Computed values

formula, case, functional, remark, excess thermal resistivity at room temperature [m K/kW]
beta-N₄Si₃, "arsenic-on-silicon substitution, charge state +1, free-carrier scattering neglected, defect concentration 1 × 10²⁰ cm⁻³, directionally averaged", r²SCAN + T-matrix and Boltzmann transport, this method missed its lab check on dopants that give free carriers; the defect's scattering is probably a little low; this method makes the pure crystal's conductivity far too high, 3.8